Calculated properties

According to GGA-PBEsol, the (11-20) surface of delafossite PdCoO2 [R-3m] (4.2 Å film) has a surface energy of 1.78 J/m2.